DFT results

Formula; Symmetry; Case; Functional; Remark; K-O bond length (most elongated bond of this type) under a tensile strain of 30% [Å]; K-O bond length (most elongated bond of this type) under a tensile strain of 32.5% [Å]; K-O bond length (most elongated bond of this type) under a tensile strain of 35% [Å]; K-O bond length (most elongated bond of this type) under a tensile strain of 37.5% [Å]; K-O bond length (most elongated bond of this type) under a tensile strain of 40% [Å]; K-O bond length (most elongated bond of this type) under a tensile strain of 42.5% [Å]
KTaO3; Pm-3m; cubic perovskite structure, in tension along [110], other stresses relaxed; r²SCAN; "run without spin, though a magnetic state lies lower at the highest stress; past the first instability in r2SCAN"; 3.668; 3.739; 3.809; 3.880; 3.950; 4.021